a mean-field microkinetic model on RPBE//rev-vdW-DF2 (worse than guessing on published processes) run on Ru grown on Ru(10-15) by thermal ALD from alternating Ru(C6H6)(chd) and H2O pulses, doses: 10 Pa for 2 s then 100 Pa for 10 s, with 5 s purges, chd: 1,3-cyclohexadiene (remark: this model missed its lab check; every site acts as a step edge in the model; the precursor already loosens a ligand as it lands; the model has no sink for the precursor's carbon, so any that stays limits growth; self-limited growth; not yet steady) finished: net Ru growth per cycle (200 °C) = 0.59 atoms/nm²